- Ba2 Ca1 O15 Sr2 Ti5 (space group Pm): DFT (r2SCAN) V/N 12 Å³ per atom